Ba1 Bi1 Cu1 Te3 in No. 11, (010) surface plane, film 4.4 angstroms in thickness by HSE06 hybrid DFT → theoretical band gap E_g 1.8 eV
Ga1 H1 Si1 Sr1 in No. 156 by HSE12 → theoretical band gap E_g 1.1 eV